Calculations on tetragonal SrCuO2 with LAK yield a ΔHf of -2.03 eV/atom. With TM, we obtain for Hf3ZrS6Se2 in C2/m (remark: doubtful: it includes the strain energy of another functional's geometry) a ΔHf of -1.60 eV/atom. With SevenNet-l3i5 (machine-learned potential), we obtain for Nb3WCo2Ge3 in Amm2 a ΔHf of -0.42 eV/atom. Calculations on BaSr5O6 in C2/m with MACE-MPA-0 (machine-learned potential) yield a ΔHf of -2.80 eV/atom. Calculations on TiZr2Se3Te3 in P3m1 with rev-vdW-DF2 yield a ΔHf of -1.03 eV/atom. Calculations on Ni6NAsBi2 in Fm-3m with vdW-DF-C09 (remark: doubtful: it includes the strain energy of another functional's geometry) yield a ΔHf of 0.10 eV/atom. With r²SCAN, we obtain for FrCrF6 in R-3m (ferromagnetic) a ΔHf of -2.61 eV/atom. Calculations on Ba2UAg2S5 in C2/m with r²SCAN yield a ΔHf of -1.66 eV/atom. With PET-OMat-S (machine-learned potential), we obtain for Co3Si in Cmcm a ΔHf of -0.33 eV/atom. With LDA, we obtain for Rh2Al2Si in P-3m1 (remark: doubtful: it includes the strain energy of another functional's geometry) a ΔHf of -0.81 eV/atom. Calculations on PdTe in P63mc with GGA-PBEsol yield a ΔHf of -0.10 eV/atom. When PdTe (kotulskite, P63/mmc) is measured, the formation enthalpy is -37.7 kJ/mol (298.15 K). With r2SCAN+rVV10, we obtain for Sn2GeSSe5 in P3m1 a ΔHf of -0.34 eV/atom. With rev-vdW-DF2, we obtain for ScGeSbTe4 in R3m a ΔHf of -0.50 eV/atom. With LAK, we obtain for HfTi2S2Se4 in P3m1 (remark: doubtful: it includes the strain energy of another functional's geometry) a ΔHf of -1.38 eV/atom. With PET-MAD-S 1.6 (machine-learned potential), we obtain for Pb8S5SeTe2 in P2/m a ΔHf of -0.63 eV/atom. Calculations on Hf2Ti2IrCu in P4/mmm with GGA-PBEsol yield a ΔHf of -0.40 eV/atom.